crystal, system, method, remark, result
Sc at the symmetric Σ9 (114)[11̄0] tilt GB in Mo (bcc), "substituting for Mo, 1.19 solute atoms per nm²", PBEsol + Landauer transport, the same calculation in r2SCAN missed its lab check on pure metals' clean boundaries; may not be converged, ΔγGB (specific resistance change from the clean GB) 0.005 fΩ m²; specific resistance (resistance × area) 0.844 fΩ m²; mean electron reflection probability 51.7 %; Landauer–Büttiker conductance per unit area 0.6128 ×10¹⁵ S/m²
Ga-Zn-O in the amorphous phase (Ga:Zn at. ratio 1:5), "Zn atom (bonded to 4 O; 3.92 Å from the defect) at an O vacancy holding one H (charge +1; as H on metal; the missing O was bonded to 1 Ga and 3 Zn; nearest metals Zn at 1.9 Å, Ga at 2.0 Å, Zn at 2.0 Å, Zn at 2.4 Å and Zn at 3.1 Å)", r2SCAN meta-GGA, "not checked against measurements; a learned potential made the glass; without the cell's charged background, about 0.2 eV higher per unit of positive charge; with the core hole its sign may differ", "ΔEB(Zn 1s, initial state) with respect to the pristine-film Zn average -0.69 eV; initial-state contribution to the Zn 1s binding energy shift, referenced to the same atom with no defect present -0.45 eV"